{"compound": "HfO2", "space_group": "Pca21", "system": "Ti on Hf's site next to interstitial O, charge +1, spin 1/2, about C1 symmetry, nucleus: O with 1 Ti at 2.04 Å and 2 Hf at 2.04 to 2.17 Å, 2.43 Å from the atom with the most spin", "method": "r²SCAN on HSE06 geometries", "remark": "this charge is never the stable one; the electron may be partly the host's own", "net spin on the atom (in its Voronoi cell) [electrons]": 0.040}